The C-N interstitial pair in Rh (No. 225) (108-site supercell, 2.88 Å apart, sharing 2 host neighbours, C beside 6 Rh, N beside 6 Rh) was studied in PBEsol on rescaled r²SCAN geometries (remark: not checked against measurements), where its E_bind (> 0 attractive, < 0 repulsive) equals -0.227 eV. Within r²SCAN+rVV10, one Cl atom on free-standing graphene with a C6-ring vacancy (remark: barely checked against measurements; a lower site may be missing) is found to have a binding energy E_b at the lowest-energy site (with respect to the isolated atom, positive for binding) of 4.08 eV, an adsorption energy referenced to ½ Cl2, at the deepest site of -2.79 eV and a lowest-energy-site energy relative to adsorption on the pristine layer of -3.20 eV.